Simulation summary

Task: estimate the DD-PBE0 on HSE06 geometries result for Ir on the Al site in alpha-Al₂O₃ (space group R-3c) (charge +3, spin 3/2, about C3 symmetry, nucleus: O with 4 Al at 1.78 to 1.99 Å, 3.79 Å from the atom with the most spin, mean of 3 alike).
Answer: ¹⁷O A_iso -0.91 MHz, A_dip(¹⁷O) (A∥ = A_iso + 2A_dip) -0.59 MHz, ¹⁷O quadrupole coupling constant 2.24 MHz and N↑ − N↓ in the atom's Voronoi cell 0.007 electrons

Q: What does r²SCAN give for Mg on B's site next to a vacancy of N in h-BN (space group P63/mmc) (at the measured lattice, charge 0, atom: Mg with 3 N at 1.90 to 2.29 Å and 2 B at 2.44 Å, part of the defect) (remark: the vacancy's electrons may be shared out unevenly)?
A: The ground-state Bader charge of Mg is 1.60 e.

Task: estimate the B3LYP-D4/C-PCM result for the third intermediate in the aqueous cleavage of the Si-N bond of SiF3-NHCH3 (a cluster model of SiCN) by OH⁻ (3 further explicit waters, etchant at 1 mol/L, associative path; at this point: adduct).
Answer: Si–N(leaving group) distance 2.014 Å, new Si–O bond length 1.594 Å and ∠(new ligand–central atom–leaving group) 91 °

Q: What does HSE06 on r²SCAN+rVV10 geometries give for polar orthorhombic (Pca21) Hf0.5Zr0.5O2 with Sc on 6.25% of the cation sites and Cl on 3.12% of the anion sites (stress-free, one quasi-random Hf15Zr15Sc2O62Cl2 cell, uniform polarization reversal through the tetragonal structure) (remark: not checked against measurements; the tetragonal structure is distorted)?
A: The ferroelectric switching energy barrier is 71.9 meV per formula unit.

Q: What does DD-PBE0 on HSE06 geometries give for a pair made of Ga on the Zr site and N on the O site in m-O₂Zr (charge +1, spin 1/2, on the O site with 3 Zr at a mean 2.09 Å, about C1 symmetry, nucleus: Zr with 7 O at 2.01 to 2.38 Å and 1 N at 2.95 Å, 2.95 Å from the atom with the most spin) (remark: this charge is never the stable one; the isotropic part lacks core polarization)?
A: The ⁹¹Zr anisotropic hyperfine coupling constant b (A∥ = a + 2b) is -1.78 MHz.

Task: estimate the ωB97M-V//ωB97X-D3(BJ) result for the gas-phase dissociation LaCl3(thf)⁺ → LaCl3 + THF⁺ (thf: tetrahydrofuran) (remark: not checked against measurements).
Answer: reaction energy for dissociation at 0 K 1.12 eV

Q: What does r²SCAN give for an O atom (bonded to 4 In; 2.36 Å from the defect) at interstitial H (charge -1; as a hydroxyl; nearest metals Ga at 2.4 Å, In at 2.6 Å, In at 2.7 Å, In at 2.8 Å and In at 2.9 Å) in amorphous In-Ga oxide (In:Ga = 3:1) (remark: such values missed their lab check; a learned potential made the glass; metals trap two of the electrons, and in HSE06 such forms are almost never as stable as charge +1; includes a lasting rearrangement of the glass)?
A: The ¹⁷O quadrupole coupling C_Q (eQV_zz/h) is 2.39 MHz and the electric field gradient asymmetry parameter is 0.84.

Task: estimate the GGA-PBEsol result for the band of the O-H stretch of weakly hydrogen-bonded OH bonded to Si (the higher in wavenumber of 2 such; 2 modes per cell) at the reacting site before the step Sn-O-H* + HfCl4 → Sn-O-HfCl3* + HCl (earlier: SnCl4 binds at O-H and loses Cl as HCl, then H2O replaces the grafted group's Cl with OH, releasing HCl (three times)) on low-cristobalite SiO₂(101) (single-silanol coverage: 4.9 nm⁻²) (A_cell = 1.6 nm²) (remark: not checked against measurements).
Answer: IR intensity per cell with the field normal to the surface 14 km/mol

Task: estimate the PBE0-D3(BJ) on r²SCAN+rVV10 geometries result for one triplet O2 molecule in amorphous-phase GeSe₂ (at the bottleneck of one simulation cell, centered 2.46 Å from the nearest atom of the unperturbed glass, shortest guest–host contact O···Se 2.88 Å) (remark: not checked against measurements; a learned potential made the glass; the search can miss sites where the gas takes an electron or reacts; the top is approximate, as no saddle converged).
Answer: bottleneck energy of the easiest permeation path through the glass, relative to the permeant in vacuum 0.44 eV and migration barrier from the lowest-energy site to the highest saddle point on the most favorable path through the glass 0.63 eV

Task: estimate the PBEsol on r²SCAN+rVV10 geometries result for a short-circuited TiN(111)/ZrO₂(001)/TiN(111) capacitor with a polar Pca2_1 film and Ti-terminated electrodes (8 cation planes thick, rock-salt TiN strained to fit the film, abrupt single-domain model, polarization counted from cubic fluorite, with 1/2 O added for each outermost cation at its top interface, polarized toward the top interface) (remark: not checked against measurements; includes any change in the interface's reconstruction).
Answer: relative formation energy ΔEf (stoichiometric interface as zero, O₂ reservoir at 0 K, uncorrected) -5.46 eV per O added

Q: What does r²SCAN+rVV10 give for a Ti atom (in C6H18N3Ti; bonded to 3 N, and to Si of the surface) of the adsorbed product of the step Ti(NMe2)4 → Ti(NMe2)3* + NMe2* on clean Si(100)-p(2×2) with buckled dimers (coverage 0.85 × 10¹⁴ cm⁻²) (remark: the product may have lower forms)?
A: The shortest Ti-N bond distance is 1.88 Å, the maximum Ti–N bond length is 2.16 Å, the distance from adsorbate Ti to the bonded surface Si atom is 2.57 Å and the height relative to the topmost heavy atom of the surface before adsorption is 1.5 Å.

Task: estimate the r²SCAN result for Ti on the Hf site in ordered Hf₀.₅Zr₀.₅O₂ (space group Pc) (μ_tot(q = +2) = 2 μB, μ_tot(q = +1) = 1 μB) (remark: the same atoms are lower as another defect; one charge would lose its carrier to a band; the host also self-traps holes; from an extrapolated curve; such barriers missed their lab check, and real ones can be far lower).
Answer: classical barrier to hole trapping by the defect in charge state +1, from configuration-coordinate curves 0.35 eV and Marcus-theory energy barrier to hole capture, initial charge +1 0.36 eV

Q: What does RPBE give for Y at the Σ9 (114)[1-10] symmetric tilt grain boundary in bcc Mo (one solute atom per 0.84 nm²) (remark: only its sign in r2SCAN was checked against measurements)?
A: The effect of solute on work of separation, per solute atom, Rice-Wang (positive = cohesion-enhancing, negative = embrittling), without solute rearrangement to other surface sites is -0.60 eV.

Task: estimate the RPBE//r²SCAN+rVV10 result for the reaction Cu* + PEt3(g) → Cu(PEt3)* at a top Cu atom (originally bonded to 3 Cl) on CuCl(110) (A = 1.60 nm² per surface cell) (remark: not checked against measurements; the whole slab distorted, so it may not be the real surface).
Answer: energy of reaction for ligand uptake -0.51 eV

Q: What does harmonic transition-state theory on r²SCAN+rVV10//rev-vdW-DF2 give for bond scission in Mo(NH)(PF₃)₃* to give Mo(NH)(PF₃)₂* and PF₃* on a β-Mo₂N(001) slab terminated by Mo and N atoms (remark: the same calculation in rev-vdW-DF2 missed its lab check on barriers; only an estimate, as no saddle converged)?
A: The log10 k_fwd (s⁻¹) at 200 °C is 13.0, the log10 k_fwd (s⁻¹) at 300 °C is 13.1, the log10 k_fwd (s⁻¹) at 400 °C is 13.1 and the base-10 logarithm of the per-site reverse rate constant in s⁻¹ at 300 °C and unit coverages is 12.3.

Task: estimate the harmonic transition-state theory on rev-vdW-DF2 result for the reaction CH3OH* → CH3* + OH* on Ru(0001) precovered with 1.3 hfac per nm² (1.59 nm² cell, hfac: hexafluoroacetylacetonate) (remark: this method missed its lab check on clean surfaces' barriers; the barrier may be too high, as the path starts above the reactants' lowest state).
Answer: log10 k_fwd (s⁻¹) at 200 °C -7.2, log10 k_fwd (s⁻¹) at 300 °C -3.5, log10 k_fwd (s⁻¹) at 400 °C -0.9, base-10 logarithm of the per-site reverse rate constant in s⁻¹ at 300 °C and unit coverages -11.2 and log10 of the unblocked reaction probability per gas-surface encounter at 300 °C (no blocking by the layer) -10.5